Computed values

bulk ZnTe (F-43m) in which N substitutes for 6.25% of the Te (N_N = 1.1×10²¹ cm⁻³), neutral dopants in a periodic supercell, lattice constants fixed at the undoped r2SCAN+rVV10 values, without SOC by DFT (r2SCAN) (remark: the same calculation in HSE06 missed its lab check) => energy upshift ΔE of the fundamental absorption edge -0.157 eV, hole effective mass from the plasma frequency 0.586 m₀, bare plasma frequency ω$_p$ 1.62 eV
dissociation of adsorbed N$_2$O into adsorbed NO and N on Mo(110) with 2.3 preadsorbed Cp ligands per nm², surface cell area 1.75 nm² by harmonic transition-state theory on RPBE//rev-vdW-DF2 (remark: an adsorbed state may be short-lived; it may split as it lands) => base-10 logarithm of the forward reaction rate constant in s⁻¹ at 200 °C 8.4, base-10 logarithm of the forward reaction rate constant in s⁻¹ at 300 °C 9.2, base-10 logarithm of the forward reaction rate constant in s⁻¹ at 400 °C 9.8
O vacancy with added S near the amorphous HfO$_2$/amorphous In$_2$O$_3$ interface, at a depth of 0.6 Å in amorphous In$_2$O$_3$ from interface 1 by HISS (remark: one site in one model; the glass itself may hold the carrier; the passivant doesn't stay bonded at the defect; includes a wider rearrangement of the stack; the same calculation in HSE06 missed its lab check) => E$_t$ − E$_v$ (+6/0), a-In$_2$O$_3$ 2.51 eV
Nb$_4$N$_3$ (I4/mmm), vacancy-mediated migration of Ca, occupying the Nb lattice site, associated with a missing Nb atom by DFT (r2SCAN) (remark: this method missed its lab check) => Q at fixed vacancy concentration 3.47 eV
a-SiO$_2$ terminated by OH at an areal density of 4.1 nm⁻², band of the rock of CH3 bonded to O (mixed with the O-C stretch of CH3 bonded to O; 5 modes per cell) at the reacting site after the step O-H* + O-Hf(OMe)3* → (O)2Hf(OMe)2* + MeOH (earlier: Hf(OMe)4 monomer binds at O-H and loses OMe as MeOH), cell area 1.5 nm² by r²SCAN+rVV10 (remark: such values missed their lab check in r2SCAN+rVV10; one small patch, and a learned potential made the glass; the product may have lower forms) => lower end of the band's harmonic frequency range 1168 cm⁻¹, highest harmonic normal-mode frequency within the band 1195 cm⁻¹
slab model of the tetragonal Hf$_{0.5}$Zr$_{0.5}$O$_2$ (100) surface (P42/nmc, free-standing, 8 cation layers), indices based on a 3.6 × 3.6 × 5.2 Å unit cell, layered Hf/Zr ordering, 1 adsorbed HCl per face, 37 Å² surface cell by r²SCAN+rVV10 (remark: not checked against measurements) => mean QTAIM charge of the cations in cation plane 1 from the surface (top and bottom averaged) 2.62 e, mean QTAIM charge of the cations in cation plane 2 from the surface (top and bottom averaged) 2.68 e, mean QTAIM charge of the cations in cation plane 3 from the surface (top and bottom averaged) 2.67 e, mean QTAIM charge of the cations in cation plane 4 from the surface (top and bottom averaged) 2.68 e
In-Ga-Zn oxide (amorphous, 1:3:2 metal atomic ratio), O atom (bonded to 1 In and 2 Ga at 1.85 to 2.15 Å), sample 6, generated by quenching, no defect introduced by r²SCAN with semicore states (remark: such values missed their lab check; a learned potential made the glass) => nuclear quadrupole coupling constant C_Q of ¹⁷O 4.91 MHz
single Ru adatom on Cu(111) with Cr in a quarter of its top layer by RPBE (remark: not checked against measurements; the program warned about an electronic state; functionals disagree on its spin; the added element's arrangement is assumed) => E$_d$ (hopping, easiest direction) 0.628 eV, E$_a$ (exchange mechanism, adatom with surface atom) 1.096 eV